Within PBEsol (partly with r2SCAN force constants) + T-matrix and Boltzmann transport, the point defect Hf<sub>Ga</sub> in GaSb (charge +1, no free-carrier scattering, 1e20 defects/cm³) (remark: the same calculation in r2SCAN missed its lab check on dopants that give free carriers; the defect's scattering is probably a little low; the host's gap nearly or wholly closes in this functional) is found to have an avg. phonon-defect relaxation rate 1/τ<sub>def</sub> (f = 0.5 THz) of 0.56 ns⁻¹, an avg. phonon-defect relaxation rate 1/τ<sub>def</sub> (f = 1 THz) of 41 ns⁻¹, an avg. phonon-defect relaxation rate 1/τ<sub>def</sub> (f = 1.5 THz) of 92 ns⁻¹, an avg. phonon-defect relaxation rate 1/τ<sub>def</sub> (f = 2 THz) of 59 ns⁻¹ and an avg. phonon-defect relaxation rate 1/τ<sub>def</sub> (f = 3 THz) of 12 ns⁻¹. Within r2SCAN + T-matrix and Boltzmann transport, W on Ga's site in β-Ga2O3 [C2/m] (octahedral Ga site, charge +2, 1 unpaired electron, no free-carrier scattering, 1e20 defects/cm³) (remark: this method missed its lab check on dopants that give free carriers; the defect's scattering is probably a little low; leaves out scattering by the defect's spin or reorientation) is found to have an avg. phonon-defect relaxation rate 1/τ<sub>def</sub> (f = 1.5 THz) of 4.6 ns⁻¹, an avg. phonon-defect relaxation rate 1/τ<sub>def</sub> (f = 2 THz) of 40 ns⁻¹, an avg. phonon-defect relaxation rate 1/τ<sub>def</sub> (f = 3 THz) of 110 ns⁻¹, an avg. phonon-defect relaxation rate 1/τ<sub>def</sub> (f = 4 THz) of 90 ns⁻¹ and an avg. phonon-defect relaxation rate 1/τ<sub>def</sub> (f = 6 THz) of 77 ns⁻¹. The point defect As<sub>i</sub> in GaN (charge +3, no free-carrier scattering, 1e20 defects/cm³) was studied in HSE06 (partly with r2SCAN force constants) + T-matrix and Boltzmann transport (remark: the same calculation in r2SCAN missed its lab check on dopants that give free carriers; the defect's scattering is probably a little low), where its avg. phonon-defect relaxation rate 1/τ<sub>def</sub> (f = 1 THz) equals 0.18 ns⁻¹, its avg. phonon-defect relaxation rate 1/τ<sub>def</sub> (f = 1.5 THz) equals 1.2 ns⁻¹, its avg. phonon-defect relaxation rate 1/τ<sub>def</sub> (f = 2 THz) equals 7.2 ns⁻¹, its avg. phonon-defect relaxation rate 1/τ<sub>def</sub> (f = 3 THz) equals 120 ns⁻¹, its avg. phonon-defect relaxation rate 1/τ<sub>def</sub> (f = 4 THz) equals 150 ns⁻¹ and its avg. phonon-defect relaxation rate 1/τ<sub>def</sub> (f = 6 THz) equals 150 ns⁻¹. The point defect Bi<sub>In</sub> in bixbyite In<sub>2</sub>O<sub>3</sub> (C2-symmetric In site, charge +2, no free-carrier scattering, 1e20 defects/cm³) was studied in r2SCAN + T-matrix and Boltzmann transport (remark: this method missed its lab check on dopants that give free carriers; the defect's scattering is probably a little low), where its avg. phonon-defect relaxation rate 1/τ<sub>def</sub> (f = 0.5 THz) equals 0.019 ns⁻¹, its avg. phonon-defect relaxation rate 1/τ<sub>def</sub> (f = 1 THz) equals 0.30 ns⁻¹, its avg. phonon-defect relaxation rate 1/τ<sub>def</sub> (f = 1.5 THz) equals 1.7 ns⁻¹, its avg. phonon-defect relaxation rate 1/τ<sub>def</sub> (f = 2 THz) equals 6.6 ns⁻¹, its avg. phonon-defect relaxation rate 1/τ<sub>def</sub> (f = 3 THz) equals 39 ns⁻¹ and its avg. phonon-defect relaxation rate 1/τ<sub>def</sub> (f = 4 THz) equals 45 ns⁻¹. Within r2SCAN + T-matrix and Boltzmann transport, the point defect Sb<sub>Mg</sub> in MgO (charge -1, no free-carrier scattering, 1e20 defects/cm³) (remark: this method missed its lab check on dopants that give free carriers; the defect's scattering is probably a little low) is found to have an avg. phonon-defect relaxation rate 1/τ<sub>def</sub> (f = 2 THz) of 640 ns⁻¹, an avg. phonon-defect relaxation rate 1/τ<sub>def</sub> (f = 3 THz) of 630 ns⁻¹, an avg. phonon-defect relaxation rate 1/τ<sub>def</sub> (f = 4 THz) of 440 ns⁻¹, an avg. phonon-defect relaxation rate 1/τ<sub>def</sub> (f = 6 THz) of 370 ns⁻¹, an avg. phonon-defect relaxation rate 1/τ<sub>def</sub> (f = 8 THz) of 250 ns⁻¹ and an avg. phonon-defect relaxation rate 1/τ<sub>def</sub> (f = 12 THz) of 280 ns⁻¹. Within r2SCAN + T-matrix and Boltzmann transport, the point defect Mn<sub>Zn</sub> in ZnO (charge +1, 4 unpaired electrons, no free-carrier scattering, 1e20 defects/cm³) (remark: this method missed its lab check on dopants that give free carriers; the defect's scattering is probably a little low; leaves out scattering by the defect's spin or reorientation) is found to have an avg. phonon-defect relaxation rate 1/τ<sub>def</sub> (f = 1.5 THz) of 4.6 ns⁻¹, an avg. phonon-defect relaxation rate 1/τ<sub>def</sub> (f = 2 THz) of 38 ns⁻¹, an avg. phonon-defect relaxation rate 1/τ<sub>def</sub> (f = 3 THz) of 27 ns⁻¹ and an avg. phonon-defect relaxation rate 1/τ<sub>def</sub> (f = 4 THz) of 27 ns⁻¹. The point defect Hf<sub>Si</sub> in beta-Si<sub>3</sub>N<sub>4</sub> [P6<sub>3</sub>/m, #176] (charge -2, no free-carrier scattering, 1e20 defects/cm³) was studied in HSE06 (partly with r2SCAN force constants) + T-matrix and Boltzmann transport (remark: the same calculation in r2SCAN missed its lab check on dopants that give free carriers; the defect's scattering is probably a little low; this method makes the pure crystal's conductivity far too high), where its avg. phonon-defect relaxation rate 1/τ<sub>def</sub> (f = 2 THz) equals 11 ns⁻¹, its avg. phonon-defect relaxation rate 1/τ<sub>def</sub> (f = 3 THz) equals 370 ns⁻¹, its avg. phonon-defect relaxation rate 1/τ<sub>def</sub> (f = 4 THz) equals 380 ns⁻¹, its avg. phonon-defect relaxation rate 1/τ<sub>def</sub> (f = 6 THz) equals 260 ns⁻¹, its avg. phonon-defect relaxation rate 1/τ<sub>def</sub> (f = 8 THz) equals 220 ns⁻¹ and its avg. phonon-defect relaxation rate 1/τ<sub>def</sub> (f = 12 THz) equals 210 ns⁻¹. Within r2SCAN + T-matrix and Boltzmann transport, Si on Te's site in ZnTe [F-43m] (charge -2, no free-carrier scattering, 1e20 defects/cm³) (remark: this method missed its lab check on dopants that give free carriers; the defect's scattering is probably a little low; the change in the bonds probably reaches beyond the atoms calculated) is found to have an avg. phonon-defect relaxation rate 1/τ<sub>def</sub> (f = 0.5 THz) of 0.068 ns⁻¹, an avg. phonon-defect relaxation rate 1/τ<sub>def</sub> (f = 1 THz) of 1.3 ns⁻¹, an avg. phonon-defect relaxation rate 1/τ<sub>def</sub> (f = 1.5 THz) of 34 ns⁻¹ and an avg. phonon-defect relaxation rate 1/τ<sub>def</sub> (f = 2 THz) of 50 ns⁻¹. The point defect W<sub>C</sub> in 4H-SiC (4H polytype, hexagonal (h) C site, charge +3, 1 unpaired electron, W relaxed off the site, like an interstitial beside a vacancy, no free-carrier scattering, 1e20 defects/cm³) was studied in HSE06 (partly with r2SCAN force constants) + T-matrix and Boltzmann transport (remark: the same calculation in r2SCAN missed its lab check on dopants that give free carriers; the defect's scattering is probably a little low; leaves out scattering by the defect's spin or reorientation; from a small supercell, whose images affect the defect strongly), where its avg. phonon-defect relaxation rate 1/τ<sub>def</sub> (f = 2 THz) equals 9.7 ns⁻¹, its avg. phonon-defect relaxation rate 1/τ<sub>def</sub> (f = 3 THz) equals 84 ns⁻¹, its avg. phonon-defect relaxation rate 1/τ<sub>def</sub> (f = 4 THz) equals 220 ns⁻¹, its avg. phonon-defect relaxation rate 1/τ<sub>def</sub> (f = 6 THz) equals 280 ns⁻¹, its avg. phonon-defect relaxation rate 1/τ<sub>def</sub> (f = 8 THz) equals 240 ns⁻¹ and its avg. phonon-defect relaxation rate 1/τ<sub>def</sub> (f = 12 THz) equals 210 ns⁻¹.